Q: What does r2SCAN+rVV10 give for an isolated slab with 6 metal-atom layers built from bulk P21/c Hf₀.₅Zr₀.₅O₂ in the (-111) orientation (Hf and Zr in alternate planes, with 2 H2O taken up on each face, doped with 1 Sr for Hf and 1 O vacancy per 44 Å² cell, dopants in the second cation layer at the face with the higher vacuum level before doping) (remark: not checked against measurements; sensitive to the arrangement of H; the k-mesh can miss a band edge)?
A: The ionisation energy (face with the higher vacuum level before doping) is 5.99 eV, the ionisation energy (face with the lower vacuum level before doping) is 6.59 eV, the electron affinity (face with the higher vacuum level before doping) is 2.04 eV, the electron affinity (face with the lower vacuum level before doping) is 2.64 eV and the calculated band gap (counting any surface states) is 3.95 eV.

Q: What does a mean-field microkinetic model on r2SCAN+rVV10//rev-vdW-DF2 (worse than guessing on published processes) give for thermal ALD of Ir on Ir(211) from Ir(EtCp)(cod), then HCOOH (doses: 10 Pa for 2 s then 100 Pa for 10 s, with 5 s purges, cod: 1,5-cyclooctadiene) (remark: this model missed its lab check; every site acts as a step edge in the model; the precursor already loosens a ligand as it lands; the model has no sink for the precursor's carbon, so any that stays limits growth; self-limited growth, with solid C favoured)?
A: The net Ir growth per cycle (400 °C) is 0.38 atoms/nm².

Q: What does r2SCAN+rVV10 with HSE06 band edges give for rhodium replacing molybdenum in 2H-MoTe₂ in P6₃/mmc, hexagonal (at the chemical-potential limit giving the lowest formation energy, Δμ(Rh) = -0.72 eV, Δμ(Mo) = -0.2 eV (elemental references)) (remark: not checked against measurements)?
A: The formation energy with Fermi level at valence band top (charge +1) is 1.25 eV, the formation energy with Fermi level at valence band top (charge 0) is 1.76 eV, the formation energy with Fermi level at valence band top (charge -1) is 2.69 eV, the formation energy with Fermi level at valence band top (charge -2) is 3.97 eV, the formation energy with Fermi level at valence band top (charge -3) is 5.58 eV and the formation energy with Fermi level in mid gap is 1.76 eV.

Task: estimate the LAK on r2SCAN geometries result for an O atom (bonded to 2 In and 2 Zn; 3.30 Å from the defect) at interstitial H (charge +1; as a hydroxyl; nearest metals Ga at 2.5 Å, In at 2.7 Å, Zn at 2.7 Å, Zn at 2.7 Å and Zn at 2.9 Å) in amorphous In-Ga-Zn oxide (In:Ga:Zn = 1:1:2) (remark: such values missed their lab check; a learned potential made the glass).
Answer: quadrupole coupling C_Q of ¹⁷O -2.34 MHz

Q: What does PBEsol ΔSCF on HSE06 geometries give for an O atom (bonded to 2 Si at 1.63 to 1.64 Å with an angle of 142°; 3.8 Å from the defect's centre; 2.0 Å into the amorphous SiO2 from the SiO2/HfO2 interface nearest the channel's lower face) at a Si dangling bond (backed by two Si and one O) with added OH (charge 0; 0.7 Å into the amorphous SiO2 from the Si/SiO2 interface at the channel's lower face) in a stack of La-incorporated HfO₂/SiO₂ on Si(001) (remark: atoms' shifts narrowly missed their lab check; one small model of the interface)?
A: The core-level O 1s binding-energy shift (relative to the mean line inside the amorphous SiO2 on the channel's upper face without the defect) is 0.02 eV, the initial-state part of the O 1s shift (relative to the mean line inside the amorphous SiO2 on the channel's upper face without the defect) is 0.04 eV and the final-state (screening) part of the O 1s shift (relative to the mean line inside the amorphous SiO2 on the channel's upper face without the defect) is -0.02 eV.

Task: estimate the r2SCAN with half a core hole result for an O atom (neighbours Ga at 1.84 Å (which has 4 O), Zn at 1.98 Å (4 O), Zn at 2.09 Å (4 O), Zn at 2.16 Å (4 O)) in amorphous In-Ga-Zn-O (In:Ga:Zn = 1:4:1) (defect-free quenched configuration #8, spectral broadening 1 eV, measured ZnO peak used as the energy calibration standard) (remark: such values missed their lab check; a learned potential made the glass).
Answer: onset of the O K-edge absorption (where the cross-section reaches 0.25 Mb) 532.48 eV, centroid of the O K-edge absorption (over 528 to 548 eV) 538.81 eV, peak energy of the O K-edge absorption (1st of 3 peaks) 535.3 eV, peak energy of the O K-edge absorption (2nd of 3 peaks) 538.8 eV and peak energy of the O K-edge absorption (3rd of 3 peaks) 545.0 eV

Task: estimate the RPBE on r2SCAN geometries result for Sc migration by the vacancy mechanism in TaN in P-62m (on Ta's site, paired with a vacancy of Ta) (remark: not checked against measurements; may not be converged with the cell's size).
Answer: solute-vacancy binding energy (positive if they attract) -0.32 eV

Task: estimate the HSE06 on r2SCAN geometries result for an O atom (bonded to 3 In at 2.09 to 2.15 Å) in amorphous In2O3 (defect-free, quenched sample 7) (remark: such values missed their lab check; a learned potential made the glass).
Answer: quadrupole coupling C_Q of ¹⁷O 3.72 MHz

Q: What does PW6B95-D3(BJ)//ωB97X-D3(BJ) give for the gas-phase oxidative addition of Cl₂ to Pt(CH₃)₂(CO)₂ to form Pt(CH₃)₂Cl₂(CO)₂ (remark: the same calculation in ωB97M-V missed its lab check on transition metals' reaction enthalpies)?
A: The reaction enthalpy at 298 K is -141.2 kJ/mol.

Task: estimate the r2SCAN with HSE06 band edges result for Nb on Al's site in Al7BN8 in Cm (an ordered alloy, on the 4b site with 4 N neighbours at a mean 1.90 Å) (remark: less sure for a partly filled d or f shell; the host's gap may be too narrow).
Answer: transition level above valence band (+2/+1) 2.95 eV, transition level below conduction band (+2/+1) 2.14 eV, transition level above valence band (+1/0) 3.57 eV, transition level below conduction band (+1/0) 1.52 eV, transition level above valence band (0/-1) 4.25 eV and transition level below conduction band (0/-1) 0.84 eV

Q: What does unimolecular rate theory on ωB97M(2)//PBE0-D3(BJ) give for gaseous Al(CH3)Cl2 (10 Pa in 100 Pa of N2) (remark: the same calculation in ωB97M-V missed its lab check on main-group rates)?
A: The log10 of an upper bound on the total one-step unimolecular decomposition rate in s⁻¹ (100 °C) is -31.9 and the log10 of an upper bound on the total one-step unimolecular decomposition rate in s⁻¹ (200 °C) is -21.5.

Q: What does r2SCAN on HSE06 geometries give for Al on Si's site next to O on N's site in Si2N2O in Cmc21 (charge +1, spin 1/2, about C1 symmetry, nucleus: N with 2 Si at 1.76 to 1.78 Å and 1 Al at 1.90 Å, with the most spin)?
A: The quadrupole coupling eQVzz/h of ¹⁴N is 3.01 MHz and the net spin on the atom (in its Voronoi cell) is 0.596 electrons.

Task: estimate the rev-vdW-DF2 result for the reaction SiHCl₃* → SiHCl₂* + Cl* on Si-terminated NiSi₂(111) precovered with 7.8 CO per nm² (1.15 nm² surface supercell) (remark: this method missed its lab check on clean surfaces' barriers; the surface itself rearranges; the layer rearranges into a lower form than its reference; the layer has a lower arrangement that the search missed; counts from the reactant's rearranged layer; the top may be too high, as its layer is in a higher form than the reactant's; the layer is metastable; the barrier may be too low, as DFT didn't follow the whole path).
Answer: activation barrier from the adsorbed reactant 2.17 eV

Q: What does ωB97M-V//ωB97X-D3(BJ) give for gaseous LaH(NEtMe)2 (name: bis(ethylmethylamido)hydridolanthanum)?
A: The change in the cation's energy on relaxing from the neutral's geometry is -0.72 eV and the change in the anion's energy on relaxing from the neutral's geometry is -0.10 eV.

Q: What does r²SCAN give for O vacancy near the amorphous SiO₂/amorphous InGaZnO₄ interface (depth in a-InGaZnO₄ = 0.7 Å, relative to interface 2) (remark: one site in one model; one charge is only metastable; includes a wider rearrangement of the stack; the same calculation in HSE06 missed its lab check)?
A: The transition level above valence band of amorphous InGaZnO4 (0/-2) is 3.25 eV and the transition level above valence band of amorphous InGaZnO4 (-1/-2) is 3.03 eV.

Task: estimate the r2SCAN+rVV10//rev-vdW-DF2 result for the elementary step SiH₄* → SiH₃* + H* on the Si termination of Mo₃Si(110) at 6.7 nm⁻² I precoverage (1.35 nm² surface supercell) (remark: the same calculation in rev-vdW-DF2 missed its lab check on clean surfaces' barriers; an adsorbed state may be short-lived; the layer rearranges into a higher form than its reference, and a lower one may exist).
Answer: activation barrier from the adsorbed reactant 0.86 eV

Q: What does r2SCAN with half a core hole give for an O atom (neighbours Zn at 1.95 Å (which has 4 O), Zn at 1.96 Å (4 O), Zn at 1.96 Å (4 O), Zn at 2.01 Å (4 O)) in amorphous In-Zn oxide (In:Zn = 1:5) (defect-free, quenched sample 4, 1 eV broadening, energy scale calibrated to ZnO's measured peak) (remark: not checked against measurements; a learned potential made the glass)?
A: The peak cross-section of the O K-edge absorption (1st of 4 peaks) is 1.18 Mb, the peak cross-section of the O K-edge absorption (2nd of 4 peaks) is 0.91 Mb, the peak cross-section of the O K-edge absorption (3rd of 4 peaks) is 0.62 Mb and the peak cross-section of the O K-edge absorption (4th of 4 peaks) is 0.44 Mb.

Q: What does PBEsol on rescaled r2SCAN geometries give for C trapped at a vacancy of Ti in TiSi2 in Cmcm (C next to 3 Si and 2 Ti, including the vacancy's formation, C taken from CH4 with release of H2, removed Ti referred to the pure element) (remark: not checked against measurements)?
A: The solution energy (without zero-point energy) is 6.09 eV and the solution energy (with zero-point energy from r2SCAN) is 5.57 eV.

Task: estimate the r2SCAN on r2SCAN+rVV10 geometries result for an O atom (in C6H5CoO; bonded to C, and to Ti of the surface) of the adsorbed product of the step CoCp(CO)2 → Co(C5H5)(CO)* + CO* on bare, unpassivated (100) TiN (surface coverage 0.86 nm⁻²) (remark: the product may have lower forms).
Answer: Bader charge of O (ground state) -1.27 e, Bader charge of O (with the core hole, counting its charge) -0.79 e and adsorbate's gain of Bader electrons with the core hole (which overstates the charge transfer) 0.67

Task: estimate the PBEsol + defect scattering theory result for the complex formed by oxygen at an interstitial site and a missing aluminum atom in Al₆Re in Cmcm, orthorhombic (vacancy on the 8f Al site, in a hole beside the vacant site) (remark: not checked against measurements; only the initial slope, as a whole at.% may add far less).
Answer: residual resistivity in the dilute limit (averaged over directions) 74.3 μΩ cm per at.%

Task: estimate the r²SCAN result for an ordered alloy with Te substituting for 1 of 16 W atoms in W in Im-3m, cubic (W₁₅Te cell in Pm-3m, no net charge, uniaxial-stress tension in [100], other stress components zero).
Answer: distance between the W-W neighbours that the load stretches most (at 0% tensile strain) 3.222 Å, distance between the W-W neighbours that the load stretches most (at 1% tensile strain) 3.258 Å, distance between the W-W neighbours that the load stretches most (at 2.5% tensile strain) 3.311 Å, distance between the W-W neighbours that the load stretches most (at 5% tensile strain) 3.401 Å, distance between the W-W neighbours that the load stretches most (at 7.5% tensile strain) 3.492 Å and distance between the W-W neighbours that the load stretches most (at 10% tensile strain) 3.587 Å

Task: estimate the HSE06-D3(BJ)//r2SCAN+rVV10 result for the etch step (*N)2SiF2 + HF(g) + HF(g) → (*N)SiF3 + *NH + HF(g) (HF breaking the Si-N back bond, with a second HF as the proton's relay; once the site has reacted with 1 HF; the site also has a dative bond to *NH2) on β-Si3N4(0001) with 6.0 NH2 and 6.0 NH per nm² (1.50 nm² cell) (remark: not checked against measurements; other bonds change too).
Answer: reaction energy (from the separated reactants to the separated products, at the best site found) -1.41 eV

Q: What does rev-vdW-DF2 give for substitutional H on the Si site 3.5 Å below the Ni-terminated δ-Ni₂Si(100) surface (b < a < c setting, H off-centre in the vacancy, vacancy formation included) (remark: this method missed its lab check on pure metals; the clean slab may be magnetic)?
A: The substitution energy (H taken from gaseous ½ H2, Si returned to solid Si) is 2.06 eV.

Task: estimate the r²SCAN result for a single S atom inserted into amorphous Ti₄₂Si₈N₅₀ (averaged over structural models, ZPE neglected) (remark: not checked against measurements; a cell of the glass isn't fully settled; the settled glass's own saddles weren't calculated, which makes the barrier unsure; for H in metallic glasses such barriers are mostly above the measured ones; a learned potential made the glass).
Answer: activation energy of permeation (per atom, from triplet S2 gas) 1.04 eV